DFT results

HSE06 gives a Zn substitutional on Hg (site 4 of 4) in orthorhombic CdHg4Se4Te in Imm2, No. 44 (1/12 substitution) a computed HOMO-LUMO gap of 0.038 eV. PBE predicts that a neutral vacancy on the Ge sublattice (site 1 of 3) in monoclinic ordered Sn1.5Ge1.5N4 in Pm, No. 6 (supercell of 28 atoms) has a computed HOMO-LUMO gap of 0.000 eV and a computed width of the largest electronic gap close to E_F of 0.202 eV. LDA gives a neutral vacancy on the In sublattice in indium mononitride (supercell of 36 atoms) a computed HOMO-LUMO gap of 0.050 eV. PBE+D3(BJ) gives a neutral vacancy on the In sublattice (site 3 of 4) in trigonal In4TeSe2S in P3m1, No. 156 (supercell of 32 atoms) (remark: doubtful: the moment doesn't fit the electron count, so bands are partly filled on this k-mesh) a computed HOMO-LUMO gap of 0.000 eV. PBEsol gives a C substitutional on N (site 2 of 2) in β-tritin tetranitride (1/16 substitution) a computed HOMO-LUMO gap of 0.153 eV. optB86b-vdW gives a neutral S vacancy in PtS2 in P-3m1 (27-atom cell) a computed HOMO-LUMO gap of 0.000 eV. RPBE predicts that orthorhombic ZnSnPAs in Pmm2, No. 25 has a computed HOMO-LUMO gap of 0.000 eV. LDA predicts that rock-salt YN in Fm-3m has a computed HOMO-LUMO gap of 0.124 eV. PBE predicts that a neutral vacancy on the W sublattice in trigonal WMoS2Te2 in P3m1, No. 156 (supercell of 24 atoms) has a computed HOMO-LUMO gap of 0.000 eV. WC predicts that a Li substitutional on Hg (site 1 of 4) in orthorhombic ordered Cd0.25Hg0.75Te in Pmm2, No. 25 (1/12 substitution) has a computed HOMO-LUMO gap of 0.000 eV. GFN1-xTB (tight binding) gives a neutral vacancy on the W sublattice (next to 6 S) in trigonal ordered WS1.5Se0.5 in P3m1, No. 156 (supercell of 24 atoms) (remark: doubtful: it relaxed to a cell whose proportions differ from the given one's by over 8%) a computed HOMO-LUMO gap of 0.000 eV. WC gives a S substitutional on O (site 2 of 5) in monoclinic ordered Cd0.4Zn0.6O in Cm, No. 8 (1/15 substitution) a computed HOMO-LUMO gap of 0.143 eV. r²SCAN+rVV10 gives a neutral Hf vacancy (site 2 of 2) in Hf3ZrSe8 in P-3m1 (36-atom cell) (remark: doubtful: the moment doesn't fit the electron count, so bands are partly filled on this k-mesh) a computed HOMO-LUMO gap of 0.000 eV. PBEsol gives a neutral native Sn interstitial in tetragonal ordered Sn0.125Si0.375Ge0.5 in I-42m, No. 121 (supercell of 32 atoms) a computed HOMO-LUMO gap of 0.000 eV. PBEsol predicts that a neutral Se-on-S antisite in Pb2SSe in Pmmm (under +0.75% of biaxial strain in the (100) plane ({110} on the underlying cubic axes), 32-atom cell) has a computed HOMO-LUMO gap of 0.000 eV. PBE0 predicts that Cd substituting for In in InGaAlP3 in P3m1 (1 in 4) has a computed HOMO-LUMO gap of 0.000 eV.